First-principles data

germanium alloyed with 16% silicon and grown at 800 °C with 10^20.11 gallium atoms per cubic centimeter
functional: HSE (25% exact exchange in Si, 33% in Ge) defect energies with mass action
log₁₀ of the hole density in cm⁻³: 20.11
dopant chemical potential relative to saturation: -0.260 eV

tetragonal ThPS [P4/nmm]
functional: r²SCAN
magnetization M: 0.00 Bohr magnetons per atom

trigonal Ag2HfCl6 [P-31m]
functional: HSE06
computed E_g: 4.03 eV

BP, doped with 10^20.35 cm⁻³ Be, grown at 1100 °C with anion share 0.8
functional: VASP (PBEsol with hybrid band edges)
remark: in holes, at the solubility limit
log10 doping limit (cm⁻³): 18.26

La2AgIn [Fm-3m]
functional: PBE
atomic volume: 30.0 Å3/atom

half-Heusler ZrIrSb, H interstitial defect
functional: r2SCAN+rVV10, against HSE06's band edges
donor level below the CBM: 0.85 eV
acceptor level above the VBM: 1.24 eV
depth of the deepest CTL from the closest band edge: 0.85 eV

−3% strained Si-terminated 3C-SiC(111) surface functionalized with ⅔ CN and ⅓ Br
functional: VASP (PBE)
grafting reaction energy: 0.397 eV per site
ionisation potential I_p: 8.93 eV
surface electron affinity: 7.82 eV

orthorhombic Re2AlSi3 [Amm2]
functional: r²SCAN
computed E_g: 0.00 eV